DFT results

| Formula | Symmetry | System | Theory | Result |
|---|---|---|---|---|
| BaEuAg2 | Pmn21, orthorhombic | 151Eu Mössbauer spectrum | r2SCAN | europium isomer shift referenced to EuF3 -7.4 mm/s; e²qQ for Eu 8.71 mm/s; electric field gradient V_zz at Eu 6.93 ×10²¹ V/m²; Eu quadrupolar asymmetry parameter η_Q 0.50 |
| EuMg2 | P63/mmc, hexagonal | 151Eu Mössbauer spectrum | r2SCAN | europium isomer shift referenced to EuF3 -7.5 mm/s; e²qQ for Eu 2.95 mm/s; electric field gradient V_zz at Eu 2.34 ×10²¹ V/m²; Eu quadrupolar asymmetry parameter η_Q 0.45 |
| K2EuSiSe5 | P21/c, monoclinic | 151Eu Mössbauer spectrum | r2SCAN+rVV10 | europium isomer shift referenced to EuF3 -12.5 mm/s; e²qQ for Eu -9.78 mm/s; electric field gradient V_zz at Eu -7.78 ×10²¹ V/m²; Eu quadrupolar asymmetry parameter η_Q 0.49 |
| CsEuS2 | P63/mmc | 151Eu Mössbauer spectrum | r2SCAN+rVV10 | europium isomer shift referenced to EuF3 -2.1 mm/s |
| EuCo2As2 | I4/mmm, tetragonal | 151Eu Mössbauer spectrum | r2SCAN | europium isomer shift referenced to EuF3 -9.3 mm/s; e²qQ for Eu -5.36 mm/s; electric field gradient V_zz at Eu -4.26 ×10²¹ V/m²; Eu quadrupolar asymmetry parameter η_Q 0.00 |
| Ca6EuO(PO4)4 | R-3m | 151Eu Mössbauer spectrum | r2SCAN | europium isomer shift referenced to EuF3 -16.6 mm/s; e²qQ for Eu 18.94 mm/s; electric field gradient V_zz at Eu 15.1 ×10²¹ V/m²; Eu quadrupolar asymmetry parameter η_Q 0.00 |
| EuAu2GaAl | P4/nmm, tetragonal | 151Eu Mössbauer spectrum | r2SCAN | europium isomer shift referenced to EuF3 -9.5 mm/s; e²qQ for Eu 5.89 mm/s; electric field gradient V_zz at Eu 4.69 ×10²¹ V/m²; Eu quadrupolar asymmetry parameter η_Q 0.01 |
| Li6Eu2P5 | I4/mmm | 151Eu Mössbauer spectrum | r2SCAN | europium isomer shift referenced to EuF3 -9.7 mm/s; e²qQ for Eu 8.45 mm/s; electric field gradient V_zz at Eu 6.72 ×10²¹ V/m²; Eu quadrupolar asymmetry parameter η_Q 0.00 |
| EuBi2O4I | P4/mmm, tetragonal | 151Eu Mössbauer spectrum | r2SCAN | europium isomer shift referenced to EuF3 1.3 mm/s |
| C18H18Eu2N2O22 | P-1, triclinic | 151Eu Mössbauer spectrum | r2SCAN+rVV10 | europium isomer shift referenced to EuF3 0.9 mm/s |
| EuNi2Ge2 | I4/mmm | 151Eu Mössbauer spectrum | r2SCAN | europium isomer shift referenced to EuF3 -7.6 mm/s; e²qQ for Eu -4.05 mm/s; electric field gradient V_zz at Eu -3.22 ×10²¹ V/m²; Eu quadrupolar asymmetry parameter η_Q 0.04 |
| EuZr4(PO4)6 | R-3, rhombohedral | 151Eu Mössbauer spectrum | r2SCAN | europium isomer shift referenced to EuF3 -15.5 mm/s; e²qQ for Eu -31.77 mm/s; electric field gradient V_zz at Eu -25.3 ×10²¹ V/m²; Eu quadrupolar asymmetry parameter η_Q 0.00 |
| Eu2BiNbO6 | C2/m, monoclinic | 151Eu Mössbauer spectrum | r2SCAN | europium isomer shift referenced to EuF3 -11.5 mm/s; e²qQ for Eu -16.65 mm/s; electric field gradient V_zz at Eu -13.2 ×10²¹ V/m²; Eu quadrupolar asymmetry parameter η_Q 0.77 |
| LiEuSiO4 | P21/c, monoclinic | 151Eu Mössbauer spectrum | r2SCAN | europium isomer shift referenced to EuF3 1.5 mm/s |
| A-type Eu2O3 | P-3m1 | 151Eu Mössbauer spectrum | r2SCAN | europium isomer shift referenced to EuF3 1.6 mm/s |
| CaEu(CN2)Cl2 | Cm, monoclinic | 151Eu Mössbauer spectrum | r2SCAN | europium isomer shift referenced to EuF3 -13.2 mm/s; e²qQ for Eu 5.40 mm/s; electric field gradient V_zz at Eu 4.29 ×10²¹ V/m²; Eu quadrupolar asymmetry parameter η_Q 0.04 |
| 6H-perovskite Ba3EuRu2O9 | - | 151Eu Mössbauer spectrum | r2SCAN | europium isomer shift referenced to EuF3 -0.7 mm/s |
| CsEu(BH4)3 | P21212, orthorhombic | 151Eu Mössbauer spectrum | r2SCAN | europium isomer shift referenced to EuF3 -13.9 mm/s; e²qQ for Eu 2.94 mm/s; electric field gradient V_zz at Eu 2.34 ×10²¹ V/m²; Eu quadrupolar asymmetry parameter η_Q 0.44 |
| EuCrPoO6 | P-31c, trigonal | 151Eu Mössbauer spectrum | r2SCAN | europium isomer shift referenced to EuF3 -1.3 mm/s |
| EuAgAs | P63/mmc, hexagonal | 151Eu Mössbauer spectrum | r2SCAN | europium isomer shift referenced to EuF3 -11.3 mm/s; e²qQ for Eu 0.58 mm/s; electric field gradient V_zz at Eu 0.46 ×10²¹ V/m²; Eu quadrupolar asymmetry parameter η_Q 0.00 |
| EuAl2Cl8 | P2/c, monoclinic | 151Eu Mössbauer spectrum | r2SCAN+rVV10 | europium isomer shift referenced to EuF3 -14.9 mm/s; e²qQ for Eu -2.95 mm/s; electric field gradient V_zz at Eu -2.34 ×10²¹ V/m²; Eu quadrupolar asymmetry parameter η_Q 0.62 |
| Eu2SeBr2 | P-3m1 | 151Eu Mössbauer spectrum | r2SCAN+rVV10 | europium isomer shift referenced to EuF3 -12.5 mm/s; e²qQ for Eu 2.92 mm/s; electric field gradient V_zz at Eu 2.32 ×10²¹ V/m²; Eu quadrupolar asymmetry parameter η_Q 0.00 |
| EuGa2Al2 | I4/mmm, tetragonal | 151Eu Mössbauer spectrum | r2SCAN | europium isomer shift referenced to EuF3 -9.8 mm/s; e²qQ for Eu 4.83 mm/s; electric field gradient V_zz at Eu 3.85 ×10²¹ V/m²; Eu quadrupolar asymmetry parameter η_Q 0.00 |
| Eu2YTaO6 | P21/c, monoclinic | 151Eu Mössbauer spectrum | r2SCAN | europium isomer shift referenced to EuF3 -12.2 mm/s; e²qQ for Eu -13.52 mm/s; electric field gradient V_zz at Eu -10.8 ×10²¹ V/m²; Eu quadrupolar asymmetry parameter η_Q 0.19 |
| BaEuI2Br2 | P2/c, monoclinic | 151Eu Mössbauer spectrum | r2SCAN+rVV10 | europium isomer shift referenced to EuF3 -13.8 mm/s; e²qQ for Eu -7.12 mm/s; electric field gradient V_zz at Eu -5.67 ×10²¹ V/m²; Eu quadrupolar asymmetry parameter η_Q 0.22 |
| EuGe3I8 | P3m1, trigonal | 151Eu Mössbauer spectrum | r2SCAN+rVV10 | europium isomer shift referenced to EuF3 -12.2 mm/s; e²qQ for Eu -5.09 mm/s; electric field gradient V_zz at Eu -4.05 ×10²¹ V/m²; Eu quadrupolar asymmetry parameter η_Q 0.00 |
| EuPb3 | Pm-3m, cubic | 151Eu Mössbauer spectrum | r2SCAN | europium isomer shift referenced to EuF3 -10.0 mm/s; e²qQ for Eu -0.17 mm/s |
| EuYAl6(BO3)8 | C2, monoclinic | 151Eu Mössbauer spectrum | r2SCAN | europium isomer shift referenced to EuF3 1.2 mm/s |
| EuHfO3Cl | C2/m, monoclinic | 151Eu Mössbauer spectrum | r2SCAN | europium isomer shift referenced to EuF3 0.8 mm/s |
| Li2EuGeO2S2 | C2, monoclinic | 151Eu Mössbauer spectrum | r2SCAN | europium isomer shift referenced to EuF3 -12.5 mm/s; e²qQ for Eu -14.79 mm/s; electric field gradient V_zz at Eu -11.8 ×10²¹ V/m²; Eu quadrupolar asymmetry parameter η_Q 0.12 |
| EuCd11 | I41/amd, tetragonal | 151Eu Mössbauer spectrum | r2SCAN | europium isomer shift referenced to EuF3 -13.1 mm/s; e²qQ for Eu -1.29 mm/s; electric field gradient V_zz at Eu -1.03 ×10²¹ V/m²; Eu quadrupolar asymmetry parameter η_Q 0.00 |
| EuZnGe | P63/mmc, hexagonal | 151Eu Mössbauer spectrum | r2SCAN | europium isomer shift referenced to EuF3 -9.1 mm/s; e²qQ for Eu -0.48 mm/s; electric field gradient V_zz at Eu -0.38 ×10²¹ V/m²; Eu quadrupolar asymmetry parameter η_Q 0.00 |